We ran r2SCAN+SOC on a (10-11)-oriented surface of Li$_6$UO$_6$ (hexalithium uranate) in R-3m (thickness t = 5.2 Å) and found that its E$_{surf}$ is 0.53 J/m2.